DFT results

crystal	symmetry	functional	result
rhombohedral CdAlSbTe	R3m, #160	Boltzmann equation in r2SCAN	share of the lattice thermal conductivity that is tunnelling between modes at 300 K by the Boltzmann equation in r2SCAN 0.55 %; ratio of the best direction's lattice thermal conductivity to the worst's at 300 K by the Boltzmann equation in r2SCAN 1.39; lattice thermal conductivity in its worst direction at 300 K by the Boltzmann equation in r2SCAN 7.01 W/(m K); mean width of the phonons, as a share of their frequency, at 300 K by the Boltzmann equation in r2SCAN 0.86 %; mean lattice thermal conductivity at 300 K by the Boltzmann equation in r2SCAN 8.84 W/(m K)
monoclinic Sr$_2$CaWO$_6$	P2$_1$/c, #14	Boltzmann equation in r2SCAN	share of the lattice thermal conductivity that is tunnelling between modes at 300 K by the Boltzmann equation in r2SCAN 15.03 %; ratio of the best direction's lattice thermal conductivity to the worst's at 300 K by the Boltzmann equation in r2SCAN 1.19; lattice thermal conductivity in r2SCAN at 300 K in the worst direction 2.48 W/(m K); mean width of the phonons, as a share of their frequency, at 300 K by the Boltzmann equation in r2SCAN 3.35 %; mean lattice thermal conductivity at 300 K by the Boltzmann equation in r2SCAN 2.69 W/(m K)
TlMn2Se4	P2/m	Boltzmann equation in r2SCAN	share of the lattice thermal conductivity that is tunnelling between modes at 300 K by the Boltzmann equation in r2SCAN 12.26 %; mean width of the phonons, as a share of their frequency, at 300 K by the Boltzmann equation in r2SCAN 4.72 %
cubic Mg$_3$N$_2$	-	Boltzmann equation in r2SCAN	share of the lattice thermal conductivity that is tunnelling between modes at 300 K by the Boltzmann equation in r2SCAN 7.22 %; ratio of the best direction's lattice thermal conductivity to the worst's at 300 K by the Boltzmann equation in r2SCAN 1.00; lattice thermal conductivity in r2SCAN at 300 K in the worst direction 14.5 W/(m K); mean width of the phonons, as a share of their frequency, at 300 K by the Boltzmann equation in r2SCAN 1.07 %; mean lattice thermal conductivity at 300 K by the Boltzmann equation in r2SCAN 14.47 W/(m K)